Task: estimate the r²SCAN+D3(BJ) result for C16H10HgN4S4 [C2] (-2.4% biaxial strain in the (001) plane).
Answer: electron effective mass 0.67 m_e

Task: estimate the DFT (r2SCAN) result for NbAlMo<sub>6</sub> [P4/mmm] (+3% (001) biaxial strain).
Answer: volume 16.3 Å³/atom